Ta3W2 (I4/mmm) | PET-OMat-S (machine-learned potential) (remark: without LO-TO splitting) | highest optical phonon frequency at Γ 174 cm-1